C_i near the SiO2/4H-SiC(0001) and (000-1) interfaces (structure model 3), 3.6 Å into the 4H-SiC from interface 2, the C face, (000-1), of 4H-SiC against SiO2, bonded to 1 C + 3 Si at charge +2, bonded to 1 C + 3 Si at charge -2 / hybrid DFT (HSE06) (remark: one site in one model; this method missed its lab check; includes rebonding) / fixed-geometry +1 → 0 level above the valence-band edge of 4H-SiC 2.22 eV / ionic relaxation energy in charge state 0 after a vertical transition from charge state +1 0.71 eV / fixed-geometry 0 → +1 level above the valence-band edge of 4H-SiC 0.71 eV / ionic relaxation energy in charge state +1 after a vertical transition from charge state 0 0.80 eV / ΔQ between the relaxed geometries of charge states +1 and 0 3.0 amu^½ Å